Calculated properties

Task: estimate the rev-vdW-DF2 result for Ti(HCl)(NH2)Cl3* formation from Ti(NH3)Cl4* on N/Ti-terminated TiN(100) (remark: this method missed its lab check).
Answer: activation barrier relative to the adsorbed reactant 1.49 eV

Task: estimate the PBEsol (partly with r²SCAN force constants) + T-matrix and Boltzmann transport result for interstitial lithium in corundum-type gallia (charge state +1, free-carrier scattering neglected, defect concentration 1 × 10²⁰ cm⁻³) (remark: the same calculation in r2SCAN missed its lab check on dopants that give free carriers; the defect's scattering is probably a little low).
Answer: in-plane (⊥ c) lattice thermal conductivity at 300 K 14.1 W m⁻¹ K⁻¹ and phonon thermal conductivity parallel to the c-axis at T = 300 K 14.5 W m⁻¹ K⁻¹

Task: estimate the PBE0-D3(BJ)//ωB97X-D3(BJ) result for Ta(SH)4⁻ formation through loss of neutral SH in DEA to gaseous Ta(SH)5 (remark: not checked against measurements; a ground state's spin is unsure).
Answer: thermochemical onset at 0 K 1.14 eV

Task: estimate the r²SCAN with semicore states result for a Zn atom (bonded to 4 O at 1.88 to 2.07 Å) in amorphous In-Ga-Zn oxide (In:Ga:Zn = 2:1:3) (defect-free, quenched sample 1) (remark: such values missed their lab check; a learned potential made the glass).
Answer: ⁶⁷Zn quadrupolar coupling constant C_Q -24.6 MHz